Simulation summary

r2SCAN+rVV10 gives the initially bare amorphous InGaZnO4 surface at an adsorbed HBr coverage of 7.7 nm⁻² (1.16 nm² cell) (remark: a rebuilt layer, which a real surface needn't reach; one patch of a glass that a learned potential made) a ⟨q_Bader⟩ before modification, surface Ga sites taking up 1 added Br of 1.92 e, a mean net atomic charge (Bader) after modification, surface Ga with 1 added Br neighbours of 1.81 e, an average initial length of the Ga–O back bonds left unbroken by the modification, for surface Ga atoms that bond to 1 added Br of 1.859 angstrom and a mean d(Ga–O) of intact back bonds, post-modification, surface Ga with 1 added Br of 1.900 angstrom.

r2SCAN+rVV10 gives Mo(110) slab, initially bare, with N surface coverage of 14.3 atoms per square nanometre (0.84 nm² cell) (remark: a rebuilt layer, which a real surface needn't reach) a ⟨q_Bader⟩ before modification, surface Mo sites taking up 1 added N of 0.07 e, a mean net atomic charge (Bader) after modification, surface Mo with 1 added N neighbours of 0.27 e, an average initial length of the Mo–Mo back bonds left unbroken by the modification, for surface Mo atoms that bond to 1 added N of 2.711 angstrom and a mean bond distance from surface Mo carrying 1 added N to its back-bonded Mo neighbours, intact bonds, after modification of 2.765 angstrom.

r2SCAN+rVV10 predicts that the (0001) surface of α-Al2O3 with 10.2 HF per nm² adsorbed on the clean surface (1.37 nm² cell) (remark: a rebuilt layer, which a real surface needn't reach) has a ⟨q_Bader⟩ before modification, surface Al sites taking up 1 added F of 2.59 e, a mean net atomic charge (Bader) after modification, surface Al with 1 added F neighbours of 2.60 e, an average initial length of the Al–O back bonds left unbroken by the modification, for surface Al atoms that bond to 1 added F of 1.882 angstrom and a mean d(Al–O) of intact back bonds, post-modification, surface Al with 1 added F of 1.886 angstrom.

r2SCAN+rVV10 gives initially bare TiN(100), after adsorbing 8.4 H per nm² (0.71 nm² cell) (remark: a rebuilt layer, which a real surface needn't reach) a ⟨q_Bader⟩ before modification, surface Ti sites taking up 1 added H of 1.82 e, a mean net atomic charge (Bader) after modification, surface Ti with 1 added H neighbours of 1.78 e, an average initial length of the Ti–N back bonds left unbroken by the modification, for surface Ti atoms that bond to 1 added H of 2.097 angstrom and a mean d(Ti–N) of intact back bonds, post-modification, surface Ti with 1 added H of 2.082 angstrom.

r2SCAN+rVV10 predicts that initially bare (110)-oriented rutile SnO2 after replacement of 7.0 × 10¹⁴ O atoms/cm² with 2 Cl per atom removed (1.29 nm² cell) (remark: a rebuilt layer, which a real surface needn't reach; sensitive to the slab's thickness) has a ⟨q_Bader⟩ before modification, surface Sn sites taking up 2 added Cl of 2.55 e, a mean net atomic charge (Bader) after modification, surface Sn with 2 added Cl neighbours of 2.48 e, an average initial length of the Sn–O back bonds left unbroken by the modification, for surface Sn atoms that bond to 2 added Cl of 2.084 angstrom and a mean d(Sn–O) of intact back bonds, post-modification, surface Sn with 2 added Cl of 2.045 angstrom.

r2SCAN+rVV10 gives initially clean AlN(10-10) with 9.7 adsorbed HF molecules per nm² (0.93 nm² cell) (remark: a rebuilt layer, which a real surface needn't reach) a ⟨q_Bader⟩ before modification, surface N sites taking up 1 added H of -2.44 e, a mean net atomic charge (Bader) after modification, surface N with 1 added H neighbours of -2.09 e, an average initial length of the N–Al back bonds left unbroken by the modification, for surface N atoms that bond to 1 added H of 1.822 angstrom and a mean d(N–Al) of intact back bonds, post-modification, surface N with 1 added H of 1.879 angstrom.

r2SCAN+rVV10 gives RuAl(110) + 16.0 S/nm² (adsorbed on the bare surface) (1.00 nm² cell) (remark: a rebuilt layer, which a real surface needn't reach; r2SCAN+rVV10's magnetism here may be an artefact) a ⟨q_Bader⟩ before modification, surface Al sites taking up 1 added S of 1.87 e, a mean net atomic charge (Bader) after modification, surface Al with 1 added S neighbours of 2.13 e, an average initial length of the Al–Ru back bonds left unbroken by the modification, for surface Al atoms that bond to 1 added S of 2.573 angstrom and a mean d(Al–Ru) of intact back bonds, post-modification, surface Al with 1 added S of 2.564 angstrom.

r2SCAN+rVV10 gives initially bare monoclinic HfO2(-111), after replacing 5.3 O per nm² by 2 Cl each (1.31 nm² cell) (remark: a rebuilt layer, which a real surface needn't reach) a ⟨q_Bader⟩ before modification, surface Hf sites taking up 1 added Cl of 2.70 e, a mean net atomic charge (Bader) after modification, surface Hf with 1 added Cl neighbours of 2.68 e, an average initial length of the Hf–O back bonds left unbroken by the modification, for surface Hf atoms that bond to 1 added Cl of 2.134 angstrom and a mean d(Hf–O) of intact back bonds, post-modification, surface Hf with 1 added Cl of 2.123 angstrom.

r2SCAN+rVV10 gives a restructured surface of fluorine-containing amorphous SiO2 following uptake of 4.1 HF per nm² (1.45 nm² cell) (remark: a rebuilt layer, which a real surface needn't reach; one patch of a glass that a learned potential made) a ⟨q_Bader⟩ before modification, surface Si sites taking up 1 added F of 3.37 e, a mean net atomic charge (Bader) after modification, surface Si with 1 added F neighbours of 3.38 e, an average initial length of the Si–O back bonds left unbroken by the modification, for surface Si atoms that bond to 1 added F of 1.616 angstrom and a mean d(Si–O) of intact back bonds, post-modification, surface Si with 1 added F of 1.603 angstrom.

r2SCAN+rVV10 gives initially bare Cu(110), after adsorbing 1.4 S per nm² (0.72 nm² cell) a ⟨q_Bader⟩ before modification, surface Cu sites taking up 1 added S of -0.01 e, a mean net atomic charge (Bader) after modification, surface Cu with 1 added S neighbours of 0.15 e, an average initial length of the Cu–Cu back bonds left unbroken by the modification, for surface Cu atoms that bond to 1 added S of 2.484 angstrom and a mean bond distance from surface Cu carrying 1 added S to its back-bonded Cu neighbours, intact bonds, after modification of 2.510 angstrom.

r2SCAN+rVV10 predicts that initially bare anatase TiO2(101), after adsorbing 7.8 HF per nm² (1.16 nm² cell) (remark: a rebuilt layer, which a real surface needn't reach) has an initial mean Bader charge on lifted surface O with 2 bonds to added H of -1.04 e and a mean Bader charge of lifted surface O bonded to 2 H from the added atoms, after modification of -1.21 e.

r2SCAN+rVV10 gives hydroxylated monoclinic ZrO2(-111), with 4.5 bridging OH per nm², after replacing 1.5 OH per nm² by F (1.33 nm² cell) a ⟨q_Bader⟩ before modification, surface Zr sites taking up 1 added F of 2.67 e, a mean net atomic charge (Bader) after modification, surface Zr with 1 added F neighbours of 2.69 e, an average initial length of the Zr–O back bonds left unbroken by the modification, for surface Zr atoms that bond to 1 added F of 2.177 angstrom and a mean d(Zr–O) of intact back bonds, post-modification, surface Zr with 1 added F of 2.179 angstrom.